First-principles data

When a neutral O interstitial in SnGeO2 (space group P4/nmm) (32-atom cell, from the pure elements) is calculated with SevenNet-0 (machine-learned potential) (remark: doubtful: it includes the strain energy of another functional's geometry), the energy of formation is -2.04 eV.

We ran PBEsol on neutral O at an interstitial site (Oᵢ) in TaWMo₂Si₈ (space group Pmmm) (pure-element reservoirs, 24-atom supercell) and found that its energy of formation is 0.41 eV.